{"formula": "Ta₃WCN₃", "sg": "Pm", "xc": "DFT-PBEsol", "B0 [GPa]": 370}
{"formula": "ZrSi₃CGe₃", "sg": "Pmm2", "xc": "MACE-MPA-0 (machine-learned potential)", "B0 [GPa]": 75}
{"formula": "HfPdCuSn", "sg": "F4̄3m", "xc": "DFT-PBEsol", "B0 [GPa]": 152}
{"formula": "ScPtPd2", "sg": "P4/mmm", "xc": "PET-OMat-S (machine-learned potential)", "B0 [GPa]": 158}
{"formula": "PdNi₅", "sg": "Cmmm", "xc": "EAM (force field)", "B0 [GPa]": 168}
{"formula": "Zr₄CSb₂P", "sg": "P3̄m1", "xc": "DFT-PBEsol", "B0 [GPa]": 136}
{"formula": "SrPdSi", "sg": "P6₃/mmc", "xc": "PET-MAD-S 1.6 (machine-learned potential)", "B0 [GPa]": 77}
{"formula": "Sc₆Sn₂N", "sg": "Fm3̄m", "xc": "PET-OMAD-S (machine-learned potential)", "B0 [GPa]": 82}